Calculated properties

Crystal, Symmetry, Theory, Result
NiMnCr2O6, R3, r²SCAN+U, Ni magnetic moment -1.64 μB; Mn magnetic moment 2.74 μB
trigonal Ni₂SrF₆, "P-31m, #162", r²SCAN+U, Ni magnetic moment 1.75 μB; F magnetic moment 0.06 μB
tetragonal Zn₁₀Rh₁₈FeB₈, "P4/mbm, #127", DFT (r2SCAN), Fe magnetic moment 3.42 μB
Sr5Ga2Bi, I4/mcm, DFT (r2SCAN), Ga magnetic moment 0.09 μB; Bi magnetic moment 0.04 μB
tetragonal VZnMg₃₀O₃₂, "P4/mmm, #123", r²SCAN+U, V magnetic moment 2.23 μB
rhombohedral Mn₃TlI₈, "R-3m, #166", r²SCAN+U+rVV10, Tl magnetic moment -0.07 μB; Mn magnetic moment 4.63 μB
tetragonal SnCo₅Sc₂Si₂, "P4/mbm, #127", DFT (r2SCAN), Sc magnetic moment -0.19 μB; Si magnetic moment -0.03 μB
rhombohedral CrZn₂CsI₈, "R-3, #148", r²SCAN+U+rVV10, Cr magnetic moment 3.22 μB
orthorhombic NpAc₃O₇, "Cmcm, #63", DFT (r2SCAN), Np magnetic moment 1.83 μB
tetragonal Zn₂Pd₃Ti, "P4/mmm, #123", DFT (r2SCAN), Ti magnetic moment 0.62 μB
trigonal Cu₂Pt₃Pd, "P-3m1, #164", DFT (r2SCAN), Pd magnetic moment 0.34 μB
trigonal NpCaCsBr₆, "P-31c, #163", r²SCAN+U, Np magnetic moment 3.78 μB